Calculated properties

## Ru diffusion along the coincidence interface of Cu(111) with Ru(0001), 13:12 surface unit cells, twist angle 16.1°, in-plane strain in Ru of -2.7% and -2.7%
r²SCAN results
remark: this method missed its lab check; an idealized interface
activation energy including any defect formation (along [-101]): 1.73 eV
activation energy including any defect formation (along [1-21]): 1.73 eV
activation energy in the easiest direction minus the bulk's: -0.66 eV
activation energy in the easiest direction minus the bulk's, plus the segregation energy: -1.07 eV

## inward hopping of O at the Ir (100) facet, 1.7 O nm⁻², initial state: lowest-energy site ≤ 2.15 Å deep, final state: lowest-energy site 2.15–4.3 Å deep
r2SCAN+rVV10 on rescaled rev-vdW-DF2 geometries results
remark: not checked against measurements; the real surface reconstructs, unlike this one; the saddle leads to a state with a displaced host atom; not the effective barrier, as the route passes a lower minimum that would trap the atom
energy of the saddle point relative to the starting site (without zero-point energy): 1.84 eV